PtNi4Co5 [P1, no. 1]
functional: r2SCAN
electrons per atom (filled shells, Co 3d): 7.7
band centre from the Fermi level (filled shells, Co 3d): -2.88 eV
electrons per atom (filled shells, Ni 3d): 8.8
band centre from the Fermi level (filled shells, Ni 3d): -2.31 eV
electrons per atom (filled shells, Pt 5d): 9.0
band centre from the Fermi level (filled shells, Pt 5d): -4.36 eV

Rb2YbCdAs2 [P-4m2]
functional: r2SCAN+rVV10
electrons per atom (filled shells, Rb 4p): 6.0
band centre from the valence band top (filled shells, Rb 4p): -13.14 eV
electrons per atom (filled shells, Yb 5d): 2.0
electrons per atom (filled shells, Yb 4f): 13.8
band centre from the valence band top (filled shells, Yb 4f): -0.08 eV
electrons per atom (filled shells, Cd 4d): 10

C3H12N12O2 [P-1]
functional: r2SCAN+rVV10
electrons per atom (filled shells, C 2p): 2.3
band centre from the valence band top (filled shells, C 2p): -5.74 eV
electrons per atom (filled shells, H 1s): 0.5
band centre from the valence band top (filled shells, H 1s): -6.43 eV
electrons per atom (filled shells, O 2p): 4.5
band centre from the valence band top (filled shells, O 2p): -3.06 eV

WCrInO6 [P-31c, no. 163]
functional: r2SCAN+U
electrons per atom (filled shells, In 5s): 0.5
band centre from the valence band top (filled shells, In 5s): -6.11 eV
electrons per atom (filled shells, In 5p): 0.7
band centre from the valence band top (filled shells, In 5p): -4.71 eV
electrons per atom (filled shells, Cr 3d): 4.1
band centre from the valence band top (filled shells, Cr 3d): -2.10 eV

ZnAg4Mg2Ca [R-3m, no. 166]
functional: r2SCAN
electrons per atom (filled shells, Ag 4d): 9.9
band centre from the Fermi level (filled shells, Ag 4d): -5.27 eV
electrons per atom (filled shells, Zn 3d): 10
band centre from the Fermi level (filled shells, Zn 3d): -7.67 eV

YMgPd [P-62m]
functional: r2SCAN
electrons per atom (filled shells, Y 4d): 2.1
band centre from the Fermi level (filled shells, Y 4d): -2.04 eV
electrons per atom (filled shells, Pd 4d): 9.4
band centre from the Fermi level (filled shells, Pd 4d): -3.45 eV

Sc3Pt5 [Cmmm]
functional: r2SCAN
electrons per atom (filled shells, Sc 3d): 1.8
band centre from the Fermi level (filled shells, Sc 3d): -3.45 eV
electrons per atom (filled shells, Pt 5d): 9.0
band centre from the Fermi level (filled shells, Pt 5d): -3.84 eV

GdLa7O12 [I212121, no. 24]
functional: r2SCAN
electrons per atom (filled shells, Gd 4f): 7.1
band centre from the valence band top (filled shells, Gd 4f): -1.98 eV
electrons per atom (filled shells, O 2p): 4.8
band centre from the valence band top (filled shells, O 2p): -1.12 eV

AlGeF5 [Immm, no. 71]
functional: r2SCAN
electrons per atom (filled shells, F 2p): 5.6
band centre from the valence band top (filled shells, F 2p): -3.87 eV

InIrHo [P-62m, no. 189]
functional: r2SCAN
electrons per atom (filled shells, Ho 5d): 2.1
band centre from the Fermi level (filled shells, Ho 5d): -2.70 eV
electrons per atom (filled shells, Ir 5d): 8.2
band centre from the Fermi level (filled shells, Ir 5d): -2.39 eV
electrons per atom (filled shells, In 5s): 1.1
band centre from the Fermi level (filled shells, In 5s): -6.19 eV

ZnLiKO2 [C2/m, no. 12]
functional: r2SCAN
electrons per atom (filled shells, K 3p): 5.9
band centre from the valence band top (filled shells, K 3p): -12.96 eV
electrons per atom (filled shells, Zn 3d): 9.9
band centre from the valence band top (filled shells, Zn 3d): -4.81 eV
electrons per atom (filled shells, O 2p): 5.4
band centre from the valence band top (filled shells, O 2p): -1.78 eV

LiInUCl6 [P-31c]
functional: r2SCAN+U
electrons per atom (filled shells, In 5s): 1.9
band centre from the valence band top (filled shells, In 5s): -2.06 eV
electrons per atom (filled shells, In 5p): 0.6
electrons per atom (filled shells, U 6d): 2.1
electrons per atom (filled shells, U 5f): 2.7
band centre from the valence band top (filled shells, U 5f): -1.16 eV